Calculated properties

Sr<sub>2</sub>AgP (R-3m) by r2SCAN+rVV10 => shear modulus 17.5 GPa, Young's modulus 43.9 GPa, Poisson ratio 0.25, density 4.04 g/cm³, hydrostatic bulk modulus 28.8 GPa, universal anisotropy index 1.1
Mg<sub>5</sub>AgAu<sub>2</sub>In<sub>2</sub> (P4/mbm) by r²SCAN => electrons per atom (filled shells, Ag 4d) 9.9, band centre from the Fermi level (filled shells, Ag 4d) -5.60 eV, electrons per atom (filled shells, Au 5d) 9.8, band centre from the Fermi level (filled shells, Au 5d) -5.29 eV, electrons per atom (filled shells, In 5s) 1.5, band centre from the Fermi level (filled shells, In 5s) -5.20 eV
Au<sub>6</sub>Zn<sub>8</sub>Sn (R-3) by r²SCAN => interband ε2 (0.5 eV) 141, interband ε2 (0.75 eV) 55, interband ε2 (1 eV) 36, interband ε2 (1.25 eV) 31, interband ε2 (1.5 eV) 34, interband ε2 (2 eV) 20
V<sub>2</sub>Zn (Fmmm) by r²SCAN => mean Bader basin volume (V) 12.5 Å³, mean Bader basin volume (Zn) 15.1 Å³